Calculated properties

- amorphous InGaZnO_x (In/Ga/Zn molar ratio 2/3/1), O atom (bonded to 2 Ga and 1 Zn; 3.08 Å from the defect) at an O vacancy holding one H (charge -1; as H on metal; the missing O was bonded to 1 In, 2 Ga and 1 Zn; nearest metals Ga at 1.6 Å, Ga at 1.8 Å, Zn at 2.5 Å, In at 2.8 Å and Ga at 3.3 Å): DFT (r2SCAN) (remark: not checked against measurements; a learned potential made the glass; metals trap two of the electrons, and in HSE06 such forms are almost never as stable as charge +1; without the cell's charged background, about 0.2 eV higher per unit of positive charge; with the core hole its sign may differ) O 1s XPS binding energy shift (initial-state approximation) referenced to the mean of all O sites in the defect-free film -0.42 eV, initial-state chemical shift of the O 1s XPS binding energy from the same atom's defect-free value -0.64 eV
- Ga substituting for Si near the Si3N4/Al0.25Ga0.75N interfaces on both polar faces, a-Si3N4, 1.7 Å from interface 1 on metal-polar Al0.25Ga0.75N(0001), site with 4 N neighbours: HISS (remark: one site in one model; involves a charge at which the stack's own anions bond to each other; the same calculation in HSE06 missed its lab check) spacing of the (q/q−1) and (q+1/q) charge transition levels, U_eff = ε(q/q−1) − ε(q+1/q), at q = 0 0.48 eV
- Ta (space group Im-3m, no. 229), random distribution of Rh on the Ta sublattice, concentration of 3.0 per 100 host sites: r2SCAN on PBEsol geometries density of states at the Fermi level 1.1 states/(eV atom)
- the reaction CH3OH* → CH2OH* + H* on Mo(110) precovered with 8.0 O per nm², 1.12 nm² cell: RPBE//rev-vdW-DF2 (remark: any barrier to entering the layer is left out) transition-state energy relative to the gas-phase reactant 1.23 eV
- interstitial N in the subsurface of Al-terminated NiAl(100), areal nitrogen concentration 1.5 nm⁻², lowest-energy configuration with the atom in the first 2.15 Å below the surface: r2SCAN+rVV10 on rescaled rev-vdW-DF2 geometries (remark: the same calculation in rev-vdW-DF2 missed its lab check on pure metals) E − E(N on surface) 2.42 eV
- vacuum-separated HfO2 (011) slab containing 8 cation planes and constructed from the non-centrosymmetric orthorhombic structure (space group Pca2_1), polar c axis, bare surfaces: one-shot HSE06 on r2SCAN+rVV10 orbitals and geometries (remark: not checked against measurements; it may have no barrier to the lower form; only metastable; the k-mesh can miss a band edge) ionization potential E_vac − E_VBM at the positively polarized surface 5.17 eV, ionization energy (IE) at the face with negative polarization charge 7.23 eV, electron affinity (EA) on the face with positive polarisation charge 1.49 eV, χ (P⁻ surface) 3.55 eV, calculated E_gap (counting any surface states) 3.68 eV
- amorphous In-Zn oxide (In:Zn = 1:1), metal with a share of the trapped electrons at interstitial H (charge -1; with two electrons trapped on metals): r2SCAN ΔSCF (remark: not checked against measurements; a learned potential made the glass; without the cell's charged background, about 0.2 eV higher per unit of positive charge; most sites may ionize in a larger cell; most sites include a lasting rearrangement of the glass; most sites are probably less stable than at charge +1) Zn 2p ⟨ΔEb⟩ over 13 Zn sites (zero at the mean Zn binding energy of the film without defects) -0.04 eV, Zn 2p BE shift vs. the defect-free film's Zn mean (lowest of 13 Zn sites) -0.38 eV, ΔBE(Zn 2p) relative to the Zn mean in the defect-free film (max of 13 Zn sites) 0.41 eV
- Co(CO)3(NO) adsorbed on Al/Co-terminated CoAl(110) precovered with 4.4 CH3 per nm², 0.91 nm² cell: rev-vdW-DF2 (remark: the layer rearranges into a higher form than its reference, and a lower one may exist) shortest O–Co bond length between adsorbate and surface 2.16 Å, maximum Co–C bond distance in the adsorbate 2.11 Å, maximum C–O bond distance in the adsorbate 1.19 Å, cobalt–nitrogen bond length in the adsorbate 1.86 Å, nitrogen–oxygen bond length in the adsorbate 1.49 Å
- fluorinated α-Al2O3(0001), θ(F) = 10.2 nm⁻², reaction Al* + 3 F* + HCl(g) → Al vacancy + AlF2Cl(g) + HF(g) at a top Al atom (originally bonded to 3 F and 3 O), for a reconstructed variant of the surface, lateral cell area 1.37 nm²: RPBE//r2SCAN+rVV10 (remark: r2SCAN+rVV10 missed its lab check on which materials etch; the surface has many rebuilt forms, and lower ones may exist) energy of the overall reaction per atom removed 2.97 eV
- vapor-phase exchange reaction of W(CH3)6 with SiH3N(CH3)2 yielding W(N(CH3)2)(CH3)5 and SiH3CH3: ωB97X-V length of the newly formed W–N bond in the first product 1.93 Å, W-N Mayer BO (bond formed, product 1) 1.26, Hirshfeld charge q(W) in the first product 0.62 e
- wurtzite CdSe (space group P6_3mc, no. 186), gold interstitial (Au_i): DD-RSH-CAM + a hydrogenic model with r2SCAN's band mass (remark: a lower state may be missing; spin-orbit coupling matters here, and is left out; less sure for a partly filled d or f shell; this method missed its lab check) ε(+/0) − Ev 2.09 eV, Ec − ε(+/0) 0.02 eV
- AlH(CH3) adsorbate on Al-terminated Al3Ta(110) bearing 17.9 Ta atoms nm⁻², periodic surface cell of 1.4 square nanometres: rev-vdW-DF2 (remark: an adsorbed state may be short-lived) shortest Al–Ta bond length between adsorbate and surface 2.81 Å, shortest C–Ta bond length between adsorbate and surface 2.42 Å, shortest H–Ta bond length between adsorbate and surface 1.94 Å, aluminum–carbon bond length in the adsorbate 2.11 Å, maximum C–H bond distance in the adsorbate 1.14 Å, aluminum–hydrogen bond length in the adsorbate 1.80 Å
- C-type Sc2O3, zirconium-aluminum pair (ZrSc–AlSc), +1 charge state, at the Sc site coordinated by 6 O (2.12 Å) and the one coordinated by 6 O (2.08–2.16 Å): DFT (r2SCAN) (remark: such values missed their lab check, which had only other elements) Sc 2p XPS binding energy shift from the pristine host (initial-state approximation, one atom 3.7 Å away from the defect center) 0.20 eV, Sc 2p XPS binding energy shift from the pristine host (initial-state approximation, one atom 3.8 Å away from the defect center) 0.34 eV, Sc 2p XPS binding energy shift from the pristine host (initial-state approximation, one atom 4.3 Å away from the defect center) 0.19 eV, Sc 2p XPS binding energy shift from the pristine host (initial-state approximation, one atom 4.5 Å away from the defect center) 0.17 eV, Sc 2p XPS binding energy shift from the pristine host (initial-state approximation, one atom 5.2 Å away from the defect center) 0.31 eV
- Y-substituted wurtzite Al0.67Sc0.33N (16.7% cation-site substitution), Al24Sc16Y8N48 SQS (one configuration), (0001) film strained biaxially by 0%, homogeneous +P to -P or reverse switching through the layered hexagonal structure: DFT-LDA (remark: not checked against measurements) switching barrier Eb 123.7 meV per formula unit, ΔE(reversed − initial), same dopant site occupancy 0.2 meV per formula unit
- the reaction Cu(iPr-amd)* → Cu(CH3CH(CH3)NC(CH3)NC(CH3)CH3)* + H* on Al/Cu-terminated θ-CuAl2(101), iPr-amd: N,N'-diisopropylacetamidinate: harmonic transition-state theory on optB88-vdW//rev-vdW-DF2 (remark: the same calculation in rev-vdW-DF2 missed its lab check on barriers) log10 of the forward rate coefficient in s⁻¹ at 200 °C 0.0, log10 of the forward rate coefficient in s⁻¹ at 300 °C 2.5, log10 of the forward rate coefficient in s⁻¹ at 400 °C 4.2, lg(k_rev/s⁻¹) at 300 °C, site-normalised, unit coverages 5.0, log10 of the reaction probability per gas-surface collision at 300 °C 0.0
- wurtzite GaN with 25% Sr and 25% Hf on the cation sublattice, stress-free, one Ga24Sr12Hf12N48 SQS, homogeneous ferroelectric reversal along the path through the layered-hexagonal nonpolar reference: r2SCAN+rVV10 average relative displacement of anions and cations on polarization reversal 1.158 Å, effective charge of an anion over its travel -3.06 e